Within r2SCAN+rVV10, the band of the O-H stretch of hydrogen-bonded OH bonded to Si (one mode per cell) at the reacting site before the step Hf-O-H* + Zr(NMe2)4 → Hf-O-Zr(NMe2)3* + HNMe2 (earlier: HfCl4 binds at O-H and loses Cl as HCl, then H2O replaces the grafted group's Cl with OH, releasing HCl (three times)) on SiO2(101) (α-cristobalite, 4.9 single silanols/nm²) (lateral cell size 1.6 nm²) (remark: such values missed their lab check in r2SCAN+rVV10) is found to have a ν̃_harm of 3357 cm⁻¹ and a harmonic frequency with H replaced by D of 2453 cm⁻¹.